Simulation summary

compound, case, theory, remark, result
wurtzite GaN alloyed with Nd at 16.7% of the cation sites, "stress-free, one Ga₄₀Nd₈N₄₈ SQS, most favourable unconstrained ferroelectric reversal path identified in a cell of 48 f.u.", PBEsol, not checked against measurements, polarization switching barrier 79.2 meV per formula unit
Sc substituting for Al at the asymmetric 35.4° grain boundary (1 -4 1)/(-11 -4 5) (Σ27) in L12 Al3Sc, "lowest arrangement found, 3.76 antisite atoms per nm²", r²SCAN, not checked against measurements, "segregation energy averaged over the antisite atoms (from a substitutional site in bulk Al₃Sc, negative = favourable) -1.30 eV"